First-principles data

compound & space group & case & functional & result \\
\hline
Al2PAs & P3m1 & -2.4% biaxial strain in the (0001) plane & r²SCAN & lattice parameter a 3.838 angstrom; c 6.539 angstrom; density 3.183 g/cc; average nearest-neighbor distance 2.370 angstrom; minimum first-shell distance around P 2.356 angstrom; first-shell P bond distance (max.) 2.372 angstrom \\
Mg4Pt3AuGa2 & C2 & +1% biaxial strain in the (001) plane & r²SCAN & lattice parameter a 8.955 angstrom; lattice constant b 5.537 angstrom; c 8.221 angstrom; density 9.447 g/cc; average nearest-neighbor distance 2.607 angstrom; minimum first-shell distance around Mg 2.767 angstrom \\
ZrW$_2$S$_5$Se & Cm & +2.25% isotropic strain within the (001) plane & r2SCAN+rVV10 & lattice parameter a 13.82 angstrom; lattice constant b 3.413 angstrom; c 8.543 angstrom; density 6.149 g/cc; average nearest-neighbor distance 2.462 angstrom; minimum first-shell distance around W 2.380 angstrom \\
BeZn$_4$SeTe$_4$ & Imm2 & - & r²SCAN & lattice parameter a 4.191 angstrom; lattice constant b 21.09 angstrom; c 5.906 angstrom; density 5.471 g/cc; average nearest-neighbor distance 2.512 angstrom; minimum first-shell distance around Te 2.453 angstrom \\